compound, system, functional, remark, "infrared intensity (per cell, field normal to the surface) [km/mol]"
low-cristobalite SiO2(101) (single-silanol coverage: 4.9 nm⁻²), "band of the antisymmetric Mo-Cl stretch of Cl bonded to Mo (one mode per cell) at the reacting site before the step O-MoCl4* + SiH4 → O-MoHCl3* + SiH3Cl (earlier: MoCl5 binds at O-H and loses Cl as HCl), cell area 1.6 nm²", rev-vdW-DF2, not checked against measurements, 1.1